When SnKCl3 in #19 is calculated with a fit to the RPA's screening (on r²SCAN's bands), the screening wavenumber is 1.22 Å⁻¹.
We ran a fit to the RPA's screening (on r²SCAN's bands) on Cs3BrCl2 in #123 and found that its screening wavenumber is 1.25 Å⁻¹.
We ran a fit to the RPA's screening (on r²SCAN's bands) on CdI2-type MgCl2 and found that its screening wavenumber is 1.31 Å⁻¹.
When MgIBr in #164 is calculated with a fit to the RPA's screening (on r²SCAN's bands), the screening wavenumber is 1.19 Å⁻¹.
We ran a fit to the RPA's screening (on r²SCAN's bands) on KMg2InCl6 in P4/mmm and found that its screening wavenumber is 1.26 Å⁻¹.
When Sr3Ga2O5I2 in I4/mmm is calculated with a fit to the RPA's screening (on r²SCAN's bands), the screening wavenumber is 1.33 Å⁻¹.
When BiAgSCl2 in #63 is calculated with a fit to the RPA's screening (on r²SCAN's bands), the screening wavenumber is 1.26 Å⁻¹.
We ran a fit to the RPA's screening (on r²SCAN's bands) on CaCs2I4 in #139 and found that its screening wavenumber is 1.12 Å⁻¹.
When KSbF6 in #148 is calculated with a fit to the RPA's screening (on r²SCAN's bands), the screening wavenumber is 1.47 Å⁻¹.
When Tl2C2O5 in #15 is calculated with a fit to the RPA's screening (on r²SCAN's bands), the screening wavenumber is 1.29 Å⁻¹.
When Ca2TeI2 in R-3m is calculated with a fit to the RPA's screening (on r²SCAN's bands), the screening wavenumber is 1.17 Å⁻¹.
When SnGaAgS4 in #82 is calculated with a fit to the RPA's screening (on r²SCAN's bands), the screening wavenumber is 1.25 Å⁻¹.
When ZrNCl in #166 is calculated with a fit to the RPA's screening (on r²SCAN's bands), the screening wavenumber is 1.37 Å⁻¹.
We ran a fit to the RPA's screening (on r²SCAN's bands) on BiSCl in #164 and found that its screening wavenumber is 1.19 Å⁻¹.
When BiTlCl6 in #5 is calculated with a fit to the RPA's screening (on r²SCAN's bands), the screening wavenumber is 1.20 Å⁻¹.
We ran a fit to the RPA's screening (on r²SCAN's bands) on ZnLi2Cl4 in #65 and found that its screening wavenumber is 1.31 Å⁻¹.